Simulation summary

With DD-r²SCAN, we obtain for Ag on the Al site (Ag(Al)) in 2H-AlN (lowest formation energy configuration for each q) (remark: not checked against measurements) an algebraically smallest eigenvalue of Pij, the elastic dipole tensor, in the 0 charge state (positive if the crystal expands) of 10.2 eV, an intermediate principal elastic dipole component, charge 0 (sign convention: positive = expansive) of 10.5 eV and a largest eigenvalue of the defect force-dipole tensor at charge 0 (positive when the defect expands the lattice) of 15.7 eV. Calculations on a C atom (bonded to 2 O and C) of intact adsorbed tBuCOOH on OH-terminated amorphous Al₂O₃ (7.2 OH nm⁻²) (at a coverage of 0.90/nm²) with r²SCAN ΔSCF on r²SCAN+rVV10 geometries (remark: not checked against measurements; one small patch, and a learned potential made the glass; the surface is metastable, as it has a lower form; less sure, as electrons probably drifted into a level that the hole pulls down) yield a core-level C 1s binding-energy shift (relative to C bonded to 2 O and C in gaseous tBuCOOH) of 0.13 eV and a final-state (screening) part of the C 1s shift (relative to C bonded to 2 O and C in gaseous tBuCOOH) of -1.28 eV. With RPBE//rev-vdW-DF2, we obtain for the decomposition of Al(N(CH₃)₂)2Cl* to Al(N(CH₃)₂)Cl* and N(CH₃)₂* on the Al/Co-terminated (110) surface of CoAl (remark: the barrier may be far too high, as the path may not begin at the reactant's lowest pose) an activation barrier relative to the adsorbed reactant of 0.82 eV and an ETS relative to the gas-phase reactant of -0.16 eV. With scalar-relativistic ωB97M-V, we obtain for the isolated neutral S–Zn diatomic system (lowest-lying state found, central collision (b = 0), energy in the centre-of-mass frame) (remark: not checked against measurements) a minimum interatomic separation R_min in a collision at 1000 eV of 0.4881 Å and a minimum interatomic separation R_min in a collision at 3000 eV of 0.3251 Å. Calculations on the complex formed by the F interstitial and S at a substitutional site (Fᵢ–S(Si)) in c-Si (charge +1, C1 symmetry, local vibrational mode: the only one, mainly a stretch of Si-F) with DFT (r2SCAN) yield a mode frequency (harmonic) of 826 cm⁻¹, a harmonic vibrational frequency (64-site supercell, single k-point) of 829 cm⁻¹ and a harmonic wavenumber for ²⁸Si → ³⁰Si substitution at a site 1.62 Å from the F atom of the defect of 816 cm⁻¹. Calculations on the gas-phase reaction MoO2I2 + H2 → MoO2HI + HI with ωB97M-V (remark: not checked against measurements) yield a one-step barrier height in enthalpy at 298 K with respect to the free reactants of 145.9 kJ/mol, an apparent Gibbs free energy barrier of the single step at 298 K and 1 bar, relative to infinitely separated reactants of 178 kJ/mol, an apparent Gibbs free energy barrier of the single step at 500 K and 1 bar, relative to infinitely separated reactants of 201 kJ/mol, an apparent Gibbs free energy barrier of the single step at 700 K and 1 bar, relative to infinitely separated reactants of 224 kJ/mol and an Eyring activation entropy of one step at 298 K and 1 bar, with separated reactants as reference of -106 J/(mol K). With DFT (r2SCAN), we obtain for the metal atom (of those within 4 Å) whose 1s level changes most at an O vacancy (charge +2) in In-Ga-Zn oxide (amorphous, 3:1:2 metal atomic ratio) (remark: such values missed their lab check, which had only other elements; a learned potential made the glass; some sites include a lasting rearrangement of the glass) a mean absolute ¹¹⁵In NQCC (C_Q) for 12 sites occupied by In of 292 MHz, a lowest absolute value of C_Q(¹¹⁵In) across 12 sites occupied by indium of 167 MHz, a largest absolute ¹¹⁵In quadrupole coupling constant C_Q among 12 sites where the atom is In of 409 MHz, a standard deviation (1σ) of the magnitude of the ¹¹⁵In quadrupolar coupling constant C_Q over 12 In sites of 80 MHz, a mean absolute nuclear quadrupole coupling constant C_Q of indium-115 across the 4 sites with 4 bonded oxygen neighbours of 271 MHz and a mean absolute nuclear quadrupole coupling constant C_Q of indium-115 across the 8 sites with 5 bonded oxygen neighbours of 302 MHz. Calculations on a Hf atom (in C5H5Hf; bonded to 5 C, and to 3 O of the surface) of the adsorbed product of the step O-H* + (O)2Hf(C5H5)(NMe2)* → (O)3Hf(C5H5)* + HNMe2 (earlier: HfCp(NMe2)3 binds at O-H and loses NMe2 as HNMe2, then the grafted group loses NMe2 as HNMe2 to another O-H) on OH-terminated amorphous SiO₂ (4.1 OH nm⁻²) (at a coverage of 0.69/nm²) with r²SCAN on r²SCAN+rVV10 geometries (remark: one small patch, and a learned potential made the glass; the surface is metastable, as it has a lower form; the product may have lower forms) yield a ground-state QTAIM charge of Hf of 2.48 e, an atoms-in-molecules (AIM) charge on Hf with the core vacancy present and its charge counted of 2.53 e and a gain in QTAIM electron population of the adsorbate due to the core hole (exaggerates the charge transfer) of 0.51. With ωB97M-V//ωB97X-D3(BJ), we obtain for the gas-phase dissociation BH(OiPr)⁺ → BH + OiPr⁺ (rearranged) (remark: not checked against measurements) a dissociation energy (T = 0 K) of 4.79 eV. With PBE0-D3(BJ)//ωB97X-D3(BJ), we obtain for the gas-phase dissociative electron attachment e⁻ + SOCl2 → SOCl⁻ + Cl (remark: not checked against measurements; a ground state's spin is unsure) a thermochemical onset at 0 K of 0.45 eV. Calculations on P at the Σ3 (111)[1-10] symmetric tilt grain boundary in fcc Ir (most stable site, one solute atom per 0.77 nm²) with DFT (r2SCAN) yield a distance from the P solute to the nearest Ir atom of 2.37 Å, a Bader charge on the P solute atom of 0.16 e and a Voronoi volume VV of solute P of 14.0 Å3. With harmonic transition-state theory on RPBE//rev-vdW-DF2, we obtain for the reaction Mo(OH)Cl4* → MoCl4* + OH* on Mo(111) (remark: the path may rise further; only an estimate, as no saddle converged; further bonds break past the saddle) a lg(k_fwd/s⁻¹) at 200 °C of 12.1, a lg(k_fwd/s⁻¹) at 300 °C of 12.1, a lg(k_fwd/s⁻¹) at 400 °C of 12.1 and a lg(k_rev/s⁻¹) at 300 °C, site-normalised, unit coverages of 10.7. With DFT (PBEsol), we obtain for N-site Al in TiN(111)/o-phase Hf₀.₅Zr₀.₅O₂/TiN(111) (interface 1, electrode-side interfacial plane, coordination 6 Ti, 6.3×10^13 cm^-2) (remark: one site in one model; the defect moves or rebonds away from this site; includes another atom's leaving its site) an aluminum Bader charge of 0.60 e. With harmonic transition-state theory on RPBE//rev-vdW-DF2, we obtain for the reaction TiCpCl3* + Al(CH3)3* → Al(CH3)3Cl* + TiCpCl2* on Al-terminated γ-TiAl(110) (remark: may include the slab's own magnetism; only an estimate, as no saddle converged) a log10 of the forward rate constant in s⁻¹ at 200 °C, per site at unit coverages of 1.6, a log10 of the forward rate constant in s⁻¹ at 300 °C, per site at unit coverages of 3.2, a log10 of the forward rate constant in s⁻¹ at 400 °C, per site at unit coverages of 4.4 and a lg(k_rev/s⁻¹) at 300 °C, site-normalised, unit coverages of 0.3. With LDA on PBEsol geometries, we obtain for randomly placed C atoms on Si sites in CoSi2 (Fm-3m) (5.8 per 100 lattice sites, or 9% of the Si sites) (remark: many defects may have changed form on relaxing; not fully relaxed) an electronic density of states at the Fermi energy, N(EF) of 0.29 states/(eV atom). Calculations on the gas-phase reaction YCp2(OSiMe3) → YCp2 + OSiMe3 with r²SCAN-D4//PBE0-D3(BJ) (remark: not checked against measurements) yield a BDE at 298 K of 537.1 kJ/mol.